brookite titanium dioxide(010) surface, 4.6 Å film by DFT-PBE => valence band maximum below the vacuum level 8.08 eV; vs expt.: TiO2 (phase not stated): ionisation energy 7.3 eV